First-principles data

Nd2Rh3Pb5 (space group #36) was studied in Meep, on r2SCAN, where its polarization extinction ratio (PER) of the wire grid at 365 nm equals 30.9 dB and its WGP transmission T (λ = 365 nm) equals 65 %.